First-principles data

ferroelectric orthorhombic (Pca2_1) Hf0.5Zr0.5O2(001) sandwiched between short-circuited Si-terminated CoSi2(001) electrodes, 8 cation planes thick, ordered alloy, fluorite-type CoSi2 strained to fit the film, abrupt single-domain model, polarization counted from cubic fluorite, with 1/2 F added for each outermost cation at its top interface, polarized toward the top interface, at the interface that the polarization points away from by r²SCAN+rVV10 (remark: not checked against measurements; the electrode is strained by up to 5.1%) => areal density of contacts between hafnium in the film and silicon in the electrode 11.4 per nm², shortest distance from a film hafnium atom to an electrode silicon atom 3.20 Å, average length of interfacial contacts between Hf atoms of the film and Si atoms of the electrode 3.32 Å